First-principles data

1. gaseous TiMeCl⁻, doublet, anion of: chloro(methyl)titanium: ωB97M-V//ωB97X-D3(BJ) (remark: a ground state's spin is unsure) electronic energy of the quartet relative to the doublet 0.20 eV
2. cleavage of the Ge–O bond by aqueous OH⁻ in the GeCl₃-OGeH₃ cluster model of GeO₂, microsolvated by 3 extra waters, 1 mol/L etchant, associative route: LC-ωPBE-D3(BJ)/SMD//B3LYP-D4 (remark: this method missed its lab check) complexation free energy at 25 °C (reactant complex minus separated reactants) 39.7 kJ mol⁻¹, Gibbs energy of activation for TS1 measured from the separated reactants (Ge-O formation and H transfer, 25 °C) 49.2 kJ mol⁻¹, relative free energy ΔG of the adduct IM1 at 25 °C (separated reactants taken as zero) -53.8 kJ mol⁻¹, ΔG(separated reactants → transition state 2) for forming the Ge–O bond at 25 °C -26.9 kJ mol⁻¹, ΔG of the second intermediate vs. separated reactants (adduct, 25 °C) -33.1 kJ mol⁻¹, free energy at 25 °C of the third activated complex (2 hydrogen transfers) with the separated reactants taken as zero -3.7 kJ mol⁻¹
3. cation-codoped polar orthorhombic ZrO₂ containing Sc (6.25% of cation sites) and Ta (6.25% of cation sites), zero stress, one Zr₂₈Sc₂Ta₂O₆₄ special quasirandom structure (SQS): r2SCAN+rVV10 CN_eff(O) 3.4, average length of bonds to O 2.135 Å
4. single Ta-for-Mo substitution in a freestanding 2H-MoS₂ monolayer strained in plane to εxx = εyy = +4%: r2SCAN+rVV10 (remark: such values missed their lab check) ε(0/-) − Ev 0.44 eV, Ec − ε(0/-) 0.44 eV, (0/-1) transition level referenced to vacuum -5.46 eV
5. amorphous multicomponent oxide with In, Ga and Zn cations in a mole ratio of 5:1:3, O atom (bonded to 3 In and 1 Zn; 3.94 Å from the defect) at interstitial H (charge +1; as a hydroxyl; nearest metals Zn at 2.3 Å, In at 2.6 Å, In at 2.7 Å, In at 2.7 Å and Zn at 3.0 Å): r2SCAN (remark: not checked against measurements; a learned potential made the glass; without the cell's charged background, about 0.2 eV higher per unit of positive charge; with the core hole its sign may differ) O 1s binding energy shift in the initial-state approximation, relative to the O mean in the pristine film 0.16 eV, change in the atom's initial-state O 1s binding energy on introducing the defect 0.15 eV
6. a-Si₂N₂O with NH₂, OH and NH surface densities of 1.7, 3.4 and 3.4 nm⁻², reaction N-H* + SnCl4 → N-SnCl3* + HCl, 1.18 nm² of surface per supercell: r2SCAN+rVV10 (remark: one patch of a glass that a learned potential made; the slab has a lower form) transition-state Bader charge of the reacting H atom 0.51 e, transition-state Bader charge of the reacting Sn atom 2.16 e, transition-state Bader charge of the reacting Cl atom -0.65 e
7. isomerization of cyclic CCCHCHCH(ads) to CHCHCHCC(ads) over Ni/Si-terminated NiSi (111): RPBE//rev-vdW-DF2 (remark: the surface itself rearranges) activation energy from the adsorbed reactant 2.29 eV
8. the reaction CHCHO* → HCO* + CH* on Rh(211): harmonic transition-state theory on optB88-vdW//rev-vdW-DF2 (remark: the same calculation in rev-vdW-DF2 missed its lab check on barriers) log10(kf/s⁻¹) at 200 °C 3.3, log10(kf/s⁻¹) at 300 °C 4.9, log10(kf/s⁻¹) at 400 °C 6.1, log10 kb (s⁻¹ per site, unit coverages) at 300 °C 2.3
9. yttrium-doped ZrO₂ in the polar Pca2_1 phase, Y on 6.25% of cation sites with compensating V_O on 1.56% of O sites, (001) film, -2% biaxial strain, one Zr₃₀Y₂O₆₃ SQS: PBEsol (remark: not checked against measurements) a lattice parameter 5.160 Å, cell parameter b 4.964 Å, c lattice parameter 5.171 Å
10. the gas-phase reaction SiCl(CH3)3 + Si(NH2)4 → Si(CH3)3(NHSi(NH2)3) + HCl, second reactant: a molecular model of an amino group; surface modeled: silicon nitride: ωB97X-D3(BJ) entropy of reaction at 298 K and 1 bar -11.2 J/(mol K), vibrational zero-point term in ΔrH -10.7 kJ mol⁻¹
11. polar orthorhombic (Pca21) Hf0.5Zr0.5O2 with Si on 6.25% of the cation sites and uncompensated vacancies on 1.56% of the O sites, stress-free, one quasi-random Hf15Zr15Si2O63 cell, single domain, axis 1 the long one and 3 along the polarization as counted from fluorite: r2SCAN+rVV10 (remark: not checked against measurements) effective thin-film piezoelectric constant d33,f, clamped in plane, along c -4.74 pm/V
12. hydroxylated monoclinic HfO2(001), with 7.6 bridging OH per nm², N atom (in C6H16HfN2; bonded to 2 C and Hf, and to Hf of the surface) of the adsorbed product of the step O-H* + O-Hf(NEtMe)3* → (O)2Hf(NEtMe)2* + HNEtMe (earlier: Hf(NEtMe)4 binds at O-H and loses NEtMe as HNEtMe), coverage 0.95 per nm²: r2SCAN ΔSCF on r2SCAN+rVV10 geometries (remark: its lab check passed, but had no case like this; the product may have lower forms) N 1s XPS binding energy referred to the vacuum level of the surface before adsorption and calibrated to a single measured peak 402.83 eV
13. germanium (space group Fd-3m), Na occupying an interstitial site at a (111) extrinsic fault, q = +1, with respect to the lowest-energy site in the bulk: HSE06 on r2SCAN geometries (VASP) (remark: not checked against measurements) site energy ΔE for 4-fold Ge coordination, 0.4 Å from the central plane of the planar defect -0.028 eV, site energy ΔE for 6-fold Ge coordination, 3.3 Å from the central plane of the planar defect -0.539 eV
14. Mo(N(CH₃)₂) on the Mo(110) surface: rev-vdW-DF2 shortest bond from adsorbate Mo to surface Mo 2.41 Å, shortest interfacial N–Mo bond, adsorbate N to surface Mo 2.21 Å, intra-adsorbate Mo–N bond length 2.14 Å, intra-adsorbate C–N bond length 1.47 Å
15. absorbed moisture (a single H2O, molecular or as two -OH groups) in amorphous indium-gallium-zinc oxide with a metal atom ratio of 1:4:1, at a site beside a void where it rests at charge 0 as a whole molecule, with O bonded to In at 2.31 Å: HSE06 (remark: a learned potential made the glass; not checked against measurements, and a related check on crystals missed; one site in one model) energy of two hydroxyls relative to the intact molecule 0.07 eV
16. W(NtBu)2(NMe2)2 adsorbed on α-cristobalite SiO2(101) with 2.4 OSiMe3 and 2.4 OH per nm², undissociated, 0.61 molecules/nm²: r2SCAN+rVV10 (remark: not checked against measurements; one of several forms of this termination) adsorption energy E_ads (negative = exothermic) -0.83 eV
17. O-site Cl dopant in low-density a-InGaZnO₄ (4.75 g/cc): HSE06 (relaxed in HSE06) (remark: a learned potential made the glass; not checked against measurements; the sites that gave a value needn't be typical) σ(ΔE_rxn) over sites for filling V_O from ½Cl₂ (q = 0 → +1, EF = EC) 0.39 eV, σ(ΔE_rxn) over sites for filling V_O from ½Cl₂ (q = +2 → +1, EF = EC) 0.84 eV
18. bare Si(001)-2×1, band of the symmetric B-H stretch of BH2 bonded to two Ge (one mode per cell) at the reacting site after the step BH3(g) → BH2* + H* (at the two atoms of one dimer (bare Ge and bare Ge)), computational cell 2.4 nm² in area: rev-vdW-DF2 (remark: the product may have lower forms) average length of the stretching bonds 1.206 Å
19. HNEtMe adsorbed on bare Co(0001), coverage 1.19 per nm², intact: r2SCAN+rVV10 adsorbate charge state from Bader charge analysis (net charge, electron gain negative) 0.05 e, work function change upon adsorption -1.34 eV, absolute Hirshfeld spin moment of the adsorbate 0.06 Bohr magnetons
20. gas-phase reaction CHF3 → CF2 + HF: transition-state theory on CCSD(T)//PBE0-D3(BJ) with Lindemann falloff (remark: the same calculation in ωB97M-V missed its lab check on main-group rates) lg(k/s⁻¹) at 300 °C in 100 Pa of N₂ -14.7
21. the gas-phase dissociation Zn(OiPr)⁻ → Zn + OiPr⁻: ωB97M-V//ωB97X-D3(BJ) (remark: not checked against measurements) ΔE_diss(0 K) 1.20 eV
22. Ga/Ta co-substituted anatase TiO₂ with 1 Ga and 1 Ta on the Ti sublattice per 16 f.u., lowest-energy configuration found, zero stress, space group Pmm2, ideal anatase axes a ≤ b: LDA (remark: the same calculation in r2SCAN+rVV10 missed its lab check) soft phonon frequency for polarization along a 247 1/cm, frequency of the soft mode polarized along b 248 1/cm, wavenumber of the soft transverse optical phonon polarised along c 333 1/cm, soft-mode fraction of the ionic dielectric constant along a 0.53, soft-mode fraction of the ionic dielectric tensor component ε_ion,bb 0.65, ratio of the soft-mode dielectric strength to the ionic permittivity along c 0.34
23. native oxide of molybdenum, modeled as amorphous MoO₃ with 4.1 OH per nm², bis(cyclopentadienyl)dimethylhafnium adsorbed, 1.46 nm² of surface per supercell: transition-state theory on HSE06-D3(BJ)//r2SCAN+rVV10 (remark: not checked against measurements; one patch of a glass that a learned potential made) Arrhenius E_des for intact molecular desorption at 250 °C 0.83 eV, log10 of the rate constant for non-dissociative desorption in s⁻¹ at 150 °C 8.3, log10 of the rate constant for non-dissociative desorption in s⁻¹ at 250 °C 10.2, log10 of the rate constant for non-dissociative desorption in s⁻¹ at 350 °C 11.4, log10 of the rate constant for non-dissociative desorption in s⁻¹ at 450 °C 12.3
24. zinc-blende gallium(III) phosphide (space group F-43m), Zn in an interstitial position, defects of charge +2, ignoring scattering from mobile carriers: r2SCAN + T-matrix and Boltzmann transport (remark: this method missed its lab check on dopants that give free carriers; the defect's scattering is probably a little low) κph (T = 300 K, n_def = 1 × 10¹⁷ cm⁻³) 103 W m-1 K-1, phononic thermal conductivity at 300 K with 1 × 10¹⁸ defects per cubic centimeter 98.7 W m-1 K-1, phonon thermal conductivity at 300 K and a defect density of 1 × 10¹⁹ cm⁻³ 75.2 W m-1 K-1, lattice thermal conductivity (LTC) with 1 × 10^20 defects/cm^3 at T = 300 K 38.7 W m-1 K-1, lattice thermal conductivity (LTC) with 1 × 10^21 defects/cm^3 at T = 300 K 17.4 W m-1 K-1
25. L12 Pt3Ag (space group Pm-3m): PBEsol unit-cell parameter a 3.940 Å [expt.: a = 3.88 Å (γ, L1_2 (AuCu3 type), composition approximate)]
26. C at the asymmetric 31° grain boundary (-5 -3 4)/(-3 2 1) in θ-CuAl2, lowest-energy configuration found, 1.81 solute atoms/nm²: PBEsol + Landauer transport (remark: the same calculation in r2SCAN missed its lab check on pure metals' clean boundaries) ΔγGB (specific resistance change from the clean GB) 0.159 fΩ m², AR 1.09 fΩ m², average probability that an electron coming from the (-5 -3 4) grain is reflected 52.4 %, average probability that an electron coming from the (-3 2 1) grain is reflected 50.9 %, ballistic Landauer conductance per unit area 0.4736 ×10¹⁵ S/m²
27. Cl_i in a-In-Zn-O (In:Zn = 2:1), at a site where it rests at charge -1 as a chloride ion, with Cl bonded to Zn at 2.41 Å, Zn at 2.56 Å, In at 2.70 Å, In at 2.72 Å, In at 2.97 Å, Fermi level at the conduction band minimum, against ½Cl2: HISS (remark: a learned potential made the glass; not checked against measurements; one site in one model) E^f (q = -1) -0.75 eV
28. beta-silicon nitride, Pt replacing Si, charge state -1, total spin 1/2, approximate point group C1: HSE06 net unpaired spin on all nitrogen atoms combined 0.40 electrons, net unpaired spin on all platinum atoms combined 0.54 electrons, net unpaired spin on all silicon atoms combined 0.05 electrons
29. CCH2CHC adsorbed on Ir(211) precovered with 3.7 O per nm², 1.09 nm² cell: rev-vdW-DF2 shortest interfacial C–Ir bond, adsorbate C to surface Ir 1.94 Å, longest carbon-carbon bond length in the adsorbate 1.51 Å, longest C–H bond in the adsorbed species 1.11 Å
30. bare Ru(0001) surface, O atom (in C13H17HfO; bonded to C and Hf, and to Ru of the surface) of reacted Hf(MeCp)2Me(OMe) (split into C13H17HfO (on Ru) and CH3 (on Ru)), coverage 0.63 × 10¹⁴ cm⁻²: PBEsol ΔSCF on r2SCAN+rVV10 geometries (remark: its lab check passed, but had no case like this; other products may be lower) EB(O 1s) (EF = 0, calibrated to one experimental line) 531.80 eV
31. Au (space group Fm-3m), free-standing 1.75 nm thick (110) film, 12 atomic layers, 300 K, current along [001]: r2SCAN (remark: not checked against measurements) Sharvin conductance per unit width with EF shifted by -0.2 eV 16.3 G₀/nm, Sharvin conductance per unit width with EF shifted by -0.1 eV 16.5 G₀/nm, Sharvin conductance per unit width with EF shifted by +0.1 eV 16.8 G₀/nm, Sharvin conductance per unit width with EF shifted by +0.2 eV 17.0 G₀/nm
32. coincidence interface of Cu(111) with N-terminated WC-type TaN(0001), domain-matched at 4:3 surface unit cells, 30° twist, TaN carrying strains of -0.6% and -0.6%: r2SCAN (remark: an idealized interface) shortest Cu–N interatomic distance across the interface 1.88 Å, shortest Cu–Ta interatomic distance across the interface 2.92 Å